First-principles data

HSE06 predicts that a (10-10) slab of CoRh (P-3m1, trigonal) (t_film = 9.0 Å) (remark: doubtful: the cells may be in different spin or electronic states, so their differences needn't come from the stated change) has a magnetic moment of 1.65 μB per atom. v2-sregTM gives Co2EuSi2 (I4/mmm, tetragonal) a magnetic moment of 1.35 μB per atom. r²SCAN gives a (110) film of MnFeAl2 (about 8 Å thick, with V for the outermost Al) (remark: doubtful) a magnetic moment of 0.66 μB per atom. PBEsol predicts that Pd3V (P63/mmc, hexagonal) has a magnetic moment of 0.26 μB per atom. r²SCAN predicts that B20 MnSi (P213, cubic) has a magnetic moment of 0.97 μB per atom. When it is measured, the saturation moment per atom is 0.2 μB (below Curie temperature). HSE06 predicts that half-Heusler DyPtSb has a magnetic moment of 1.67 μB per atom. HSEsol gives a (100) slab of Co3Mn (I4/mmm, tetragonal) (t_film = 6.9 Å) a magnetic moment of 2.39 μB per atom. optPBE-vdW predicts that a (111) slab of Br6Rb2Re (Fm-3m, cubic) (t_film = 12.1 Å) (remark: not the ground state) has a magnetic moment of 0.33 μB per atom.